Simulation summary

Pt2CuAl (space group P4/mmm), In substituting for Pt, 1 in 16 / LDA / density of states within about 0.4 eV of the Fermi level 0.243 states/eV per atom
orthorhombic CTiV$_2$(010) surface (space group Cmcm, #63), 4.3 Å thin film / rMS-RPBEl / calculated band gap 0.00 eV
cubic MgPtRhSc (space group F-43m, #216), neutral scandium on the rhodium site, 32-atom supercell / rev-vdW-DF2 / density of states within about 0.4 eV of the Fermi level 0.431 states/eV per atom
full-Heusler Co$_2$MnSi, antimony atom occupying a silicon lattice site, 1-in-8 replacement / r2SCAN+rVV10 / substitution energy 1.73 eV
triclinic Br$_4$CoCr$_3$Te$_4$ (space group P1, #1) / rVV10 / energy of formation -0.49 eV per atom
hexagonal AgBiCa(10-10) surface (space group P6$_3$mc, #186), 8.3 Å thin film / BEEF-vdW / work function 4.34 eV
SrMg6Au4 (space group P-6m2), neutral Mg vacancy (11-fold site), 33-atom cell / HSE / density of states within about 0.4 eV of the Fermi level 0.361 states/eV per atom
tetragonal InRu$_2$Ta (space group P4/mmm, #123) / PBEsol+DMFT / largest lasting moment of a d shell in the paramagnet 0.067 μB / largest instantaneous moment of a d shell 1.470 μB / mass enhancement of the quasiparticles 1.170